First-principles data

* Fe$_4$MnPd$_2$Pt (space group Pmmm, No. 47), 1/1 SL: PBEsol volume 12.8 Å³/atom
* SnTe2, sheet, two layers, parallel, Te over Te: RPBE+D3 work function 5.04 eV
* Cu$_2$GaO$_4$Sc (space group P$\bar{6}$m2, No. 187), 2/2 SL: optB88-vdW (remark: doubtful: it includes the strain energy of another functional's geometry) energy of formation -2.07 eV/atom
* CGeSi$_6$Sn$_4$ (space group Pc, No. 7), 2/2 SL: revPBE volume 23.3 Å³/atom
* PbBi2Te4, sheet, two layers, parallel, Te over Bi: rev-vdW-DF2 binding energy of the two layers 0.280 J/m²
* As$_2$CGeO (space group Cc, No. 9): PBEsol energy of formation 0.03 eV/atom
* Pb4TeSSe2 (space group P21/m), 2 + 2 superlattice: revPBE (remark: doubtful) mean electron mass 0.14 m_e
* MoS$_2$, 2D sheet, double layer, interlayer rotation 180°, S at the Mo top site: HSEsol ionization energy 5.89 eV
* ordered In$_{0.5}$Ga$_{0.5}$Se, 2D sheet, double layer, interlayer rotation 180°, Se–Se eclipsed across the interface: PBE+D3 (remark: doubtful: it includes the strain energy of another functional's geometry) binding energy of the two layers 0.183 J/m²
* ordered In$_{0.5}$Ga$_{0.5}$S, 2D sheet, double layer, 180° relative rotation, S facing a hollow of the other layer: PBE+D3(BJ) (remark: doubtful) ionization energy 6.31 eV
* HgMg$_2$PbSe$_4$ (space group P3m1, No. 156), 2/2 SL: PBE (remark: doubtful: it includes the strain energy of another functional's geometry) energy of formation -0.75 eV/atom
* 1T-HfSe$_2$: LDA shear modulus (Hill average) 27.95 GPa, Young's modulus (Hill average) 66.60 GPa, elastic constant C11 122.5 GPa, elastic constant C12 23.40 GPa, elastic constant C13 7.44 GPa, elastic constant C33 44.75 GPa